Al7 Sc1 in Fm-3m was studied in r2SCAN meta-GGA, where its ⟨V_Bader⟩(Sc) equals 11.3 Å3 and its ⟨V_Bader⟩(Al) equals 17.5 Å3.
Within HSE06 hybrid DFT, Ge1 Mg2 Ni3 in R-3m is found to have a theoretical E_gap of 0.00 eV.
orthorhombic yttrium ultraphosphate was studied in r2SCAN meta-GGA, where its per-atom electron population of the occupied Y(4d) states equals 1.1, its centroid of the occupied Y 4d PDOS (E_VBM = 0) equals -3.61 eV, its per-atom electron population of the occupied P(3p) states equals 1.1, its centroid of the occupied P 3p PDOS (E_VBM = 0) equals -5.89 eV, its per-atom electron population of the occupied O(2p) states equals 5.0 and its centroid of the occupied O 2p PDOS (E_VBM = 0) equals -2.97 eV.
Ga1 Mg1 Rh1 Sc1 in F-43m was studied in r2SCAN meta-GGA, where its 400–700 nm absorption cross section per volume of a sphere in water in the small-particle limit equals 23 μm²/μm³ and its 700–1350 nm absorption cross section per volume of a sphere in water in the small-particle limit equals 5.3 μm²/μm³.
YNi5 in P6/mmm was studied in r2SCAN meta-GGA, where its per-atom electron population of the occupied Y(4d) states equals 2.3, its occupied Y 4d band centre relative to EF equals -2.83 eV, its per-atom electron population of the occupied Ni(3d) states equals 8.8 and its occupied Ni 3d band centre relative to EF equals -1.99 eV.
Bi1 Ga1 Ni5 in P4/mmm was studied in r2SCAN meta-GGA, where its electronic DOS at the Fermi energy equals 0.50 per eV per atom.
Fe1 In2 Se1 Te3 in P1 was studied in r²SCAN+rVV10, where its per-atom electron population of the occupied Fe(3d) states equals 6.4, its centroid of the occupied Fe 3d PDOS (E_VBM = 0) equals -3.11 eV, its per-atom electron population of the occupied In(5s) states equals 1.1, its centroid of the occupied In 5s PDOS (E_VBM = 0) equals -6.29 eV, its per-atom electron population of the occupied In(5p) states equals 1.7 and its per-atom electron population of the occupied Te(5s) states equals 1.7.
Within r2SCAN meta-GGA, Mg1 Pd6 Zr1 in P4/mmm is found to have a Zr 4d partial density of states at the Fermi level per eV per Zr atom of 0.61 and a Pd 4d partial density of states at the Fermi level per eV per Pd atom of 0.55.
Al8 Cu4 Pr1 in I4/mmm was studied in r2SCAN meta-GGA, where its per-atom electron population of the occupied Pr(5d) states equals 2.8, its occupied Pr 5d band centre relative to EF equals -2.87 eV, its per-atom electron population of the occupied Cu(3d) states equals 9.7, its occupied Cu 3d band centre relative to EF equals -4.30 eV, its per-atom electron population of the occupied Al(3p) states equals 2.3 and its occupied Al 3p band centre relative to EF equals -4.31 eV.
Ga2 Ni1 Pt2 Zn1 Zr3 in Amm2 was studied in r2SCAN meta-GGA, where its average net Bader charge per Zr atom equals 1.72 e, its average net Bader charge per Ni atom equals -0.92 e, its average net Bader charge per Pt atom equals -1.95 e, its average net Bader charge per Zn atom equals -0.15 e and its average net Bader charge per Ga atom equals -0.10 e.
Within r²SCAN+U, Ba4 Co3 O12 Y1 in Cm is found to have a saturation magnetization of 0.17 T.
Ce1 Cl2 I4 K2 in C2/m was studied in r²SCAN+rVV10, where its mean atomic volume equals 38.4 Å³/atom.
Within r2SCAN meta-GGA, B6 Nb1 Ti4 in Cmmm is found to have a main component Vzz of the EFG tensor at Nb of 4.93 ×10²¹ V/m², a Nb quadrupolar asymmetry parameter ηQ of 0.12, a magnitude of CQ(Nb) of 38.1 MHz and a highest pure quadrupole resonance frequency of niobium of 6.35 MHz.
CaNiPdSi2 in I-4m2 was studied in r2SCAN meta-GGA, where its reflectance at 450 nm equals 41 %, its reflectance at 550 nm equals 46 %, its reflectance at 633 nm equals 55 % and its reflectance at 650 nm equals 58 %.
Within r²SCAN+rVV10, At4 In1 Tl3 in I4/mmm is found to have a main component Vzz of the EFG tensor at In of 0.135 ×10²¹ V/m², an In quadrupolar asymmetry parameter ηQ of 0.00, a magnitude of CQ(In) of 2.51 MHz and a highest pure quadrupole resonance frequency of indium of 0.419 MHz.
Pt3 W1 Zn2 in P4/mmm was studied in r2SCAN meta-GGA, where its shortest Pt–Zn distance equals 2.67 angstrom and its shortest W–Pt distance equals 2.76 angstrom.
CaRu4As12 in Im-3 was studied in r2SCAN meta-GGA, where its per-atom electron population of the occupied Ru(4d) states equals 7.5, its occupied Ru 4d band centre relative to EF equals -1.90 eV, its per-atom electron population of the occupied As(4s) states equals 1.7, its occupied As 4s band centre relative to EF equals -10.65 eV, its per-atom electron population of the occupied As(4p) states equals 3.3 and its occupied As 4p band centre relative to EF equals -3.12 eV.
Co3In2O8 in C2/m was studied in r²SCAN+U, where its saturation magnetization equals 0.086 T and its spin polarization P at the Fermi energy equals -100 %.
Within r²SCAN shifted to the HSE06 gap, Ge1 I1 O6 Tl1 in P312 is found to have an index of refraction at 589 nm for light polarized perpendicular to the c-axis of 1.95 and a refractive index nc at 589 nm of 1.97.
Within r²SCAN shifted to the HSE06 gap, TcOF2 in Pnna is found to have a theoretical energy difference ΔE (absorption onset minus band gap) of 0.16 eV, a photon energy hν at the 10 per micron onset of direct absorption of 3.29 eV, an α at 589 nm (direct transitions only) of 0.00 per μm and an ideal PCE at 0.5 μm absorber thickness (direct transitions only) of 8.6 %.
TaMo3Se2S6 in Pmm2 was studied in r²SCAN+rVV10, where its reflectance at 450 nm equals 45 %, its reflectance at 550 nm equals 38 %, its reflectance at 633 nm equals 35 % and its reflectance at 650 nm equals 35 %.
Within r²SCAN+rVV10 shifted to the HSE06 gap, Cl8 Pb2 Pu1 Rb1 in Pmmm is found to have a refractive index n (λ → ∞) of 1.83, an ion-clamped dielectric constant of 3.34, an optical constant n at 589 nm of 1.86, a double refraction at long wavelengths of 0.019, a refractive-index anisotropy at 589 nm of 0.020 and a νd of 42.
Ba2In2Sn2P in C2/m was studied in r2SCAN meta-GGA, where its density of states at the Fermi level with spin-orbit coupling equals 0.22 per eV per atom.
Within r²SCAN+rVV10, (H3O)Br·2H2O in P1 is found to have an average electron effective mass of 0.43 m_e.